At the hybrid DFT (HSE06) level, TaW3Mo3Al in R3, no. 146 (on the lattice of TaNb3Mo3Al) shows a density of states within about 0.2 eV of the Fermi energy of 0.711 states/eV per atom.
According to DFT (r2SCAN), Al2TeSe4 in I4/m, no. 87 (-2% uniaxial strain along [110]) has a static relative permittivity of 16.6.